Calculated properties

We ran DFT (r2SCAN) on DyMo4Tc2Se8 in P-1 and found that its formation energy from the elements is -0.8 eV per atom.
When the (1 3 1) surface of TmCoGe2 in Cmcm (ISPIN = 1) is calculated with DFT (r2SCAN), the surface energy is 1.1 J/m2.
We ran r2SCAN+U on a neutral Mn vacancy in MnGa2O4 in Fd-3m and found that its net magnetic moment of the vacancy supercell relative to the pristine supercell is 3 μ_B.
We ran DFT (r2SCAN) on rock-salt hafnium nitride (anion: N) and found that its reaction energy for hydrolysis to NH3 is -1.79 eV per H₂O.
We ran G0W0 with the Wannier-Mott model (from r2SCAN) on SnGeSe2 in Pmc21 and found that its lowest direct excitonic transition energy from G₀W₀ and the Bethe–Salpeter equation is 1.61 eV.
When OsMo17N36 in Cm is calculated with DFT (r2SCAN), the magnetization M is 0.0 Bohr magnetons per atom.
We ran DFT (r2SCAN) on the (2 1 0) surface of MgZn4Se5 in I-4 and found that its r²SCAN adsorption energy E_ads of molecularly adsorbed H2 is -0.12 eV.
When a neutral Se-site vacancy (VSe) in Bi4GeSe7 in P-3m1 (in the selenium-rich limit) is calculated with r2SCAN+rVV10, the formation enthalpy is 1.8 eV.